First-principles data

Task: estimate the r2SCAN result for CrBeO4 in I-4, tetragonal.
Answer: volume 14.8 Å³/atom

Q: What does r2SCAN+D4 give for Hg2AgPBr2 in I-42d, tetragonal?
A: The mean electron effective mass is 0.21 m_e.